Simulation summary

amorphous HfO2 between Pt(111) electrodes, Pt atom (bonded to 9 Pt at 2.69 to 2.92 Å and 2 Hf at 2.98 to 3.46 Å; in the electrode's outer plane) in a stack; r2SCAN ΔSCF (remark: atoms' shifts narrowly missed their lab check; one small model of the interface; the stack has a lower, rebuilt form); Pt 4f core-level shift (CLS) with respect to the mean line inside the electrode: -0.11 eV
fluorine-passivated Si(100)-2×1 surface with one fluorine atom on each dimer atom, etch step (*Ge)2(*SiF)SiF + HF(g) → (*Ge)(*SiF)SiF2 + *GeH (HF breaking the Si-Ge back bond; Ge in place of two of the site's Si neighbours), 1.18 nm² cell; r2SCAN+rVV10; ZPE(TS) − ZPE(adsorbed reactant): -0.08 eV; zero-point vibrational energy (ZPVE) contribution to the transition state energy relative to isolated reactants: -0.03 eV; ΔE_ZPE of adsorption into the pre-reaction state: 0.05 eV; ΔZPE of reaction, from isolated reactants to product: 0.02 eV
H adatom on a bare Au(111) slab, coverage 0.86 per nm²; RPBE (remark: the real surface's reconstruction is left out); shortest H_ads–Au_surf bond distance: 1.89 Å
breithauptite (nickel antimonide), averaged over orientations, single crystal with fully diffuse surfaces; r2SCAN + a Boltzmann size-effect model (remark: not checked against measurements; its bulk resistivity comes from a calculation that missed its lab check); ρ_film (5 nm, 295 K): 17.9 μΩ-cm; ρ_film (10 nm, 295 K): 13.2 μΩ-cm; ρ_film (20 nm, 295 K): 10.7 μΩ-cm; ρ_film (50 nm, 295 K): 9.18 μΩ-cm
aluminum nitride, Y–vacancy complex (Y_Al–V_Al), net spin 2 μB at charge -1 and 1 μB at charge -2, in a metastable form at charge -2; r2SCAN (remark: such values missed their lab check); Franck–Condon shift dFC in charge state -1, from the geometry of charge state -2: 0.52 eV; electron–phonon coupling strength (Huang–Rhys factor) in charge state -1, from the geometry of charge state -2: 8.8; effective vibrational quantum ħΩ at charge -1 along the generalized coordinate Q between charge states -1 and -2: 46 meV; Franck–Condon shift dFC in charge state -2, from the geometry of charge state -1: 0.55 eV; electron–phonon coupling strength (Huang–Rhys factor) in charge state -2, from the geometry of charge state -1: 8.5; effective vibrational quantum ħΩ at charge -2 along the generalized coordinate Q between charge states -1 and -2: 51 meV
gaseous GeH2(SH), name: dihydrido(sulfanyl)germanium; ωB97M-V//ωB97X-D3(BJ) (remark: not checked against measurements); adiabatic electron affinity Eea: 2.07 eV
amorphous HfF4, reaction Hf(HCOO)* + 3 F* → Hf vacancy + HfF3(HCOO)(g) at a top Hf atom (originally bonded to 6 F), 1.39 nm² cell; RPBE//r2SCAN+rVV10 (remark: not checked against measurements; one site of one small amorphous model); desorption energy of the etching product: 0.90 eV
gas-phase dissociative electron attachment e⁻ + SiH2(SMe) → SiH2⁻ + SMe; PBE0-D3(BJ)//ωB97X-D3(BJ) (remark: not checked against measurements); thermochemical reaction threshold ΔE(0 K): 1.67 eV